First-principles data

crystal	space group	case	theory	remark	top zone-centre optical mode [1/cm]
Hf2Zr3O10	I4/mmm	-	DFT-PBE	without LO-TO splitting	670
L12 Cu3Ag	Pm-3m	-1% biaxial strain in the (001) plane	DFT-PBEsol	without LO-TO splitting	238
orthorhombic Ba$_{2}$OBr$_{2}$	Ibam, #72	-	vdW-DF-cx	without LO-TO splitting	420
rhombohedral Hg$_{2}$SeTe	R3m, #160	-	DFT-PBEsol	without LO-TO splitting	160
Na2SbNbO6	P4/mmm	-	DFT-PBEsol	without LO-TO splitting	858
rhombohedral Zr$_{3}$Si$_{3}$N$_{8}$	R-3m, #166	-	DFT-PBEsol	without LO-TO splitting	876
rhombohedral Sn$_{3}$Si$_{2}$	R3m, #160	-	MACE-MPA-0 (machine-learned potential)	without LO-TO splitting	365
monoclinic aluminum orthoniobate	C2/m, #12	-	SevenNet-l3i5 (machine-learned potential)	without LO-TO splitting	916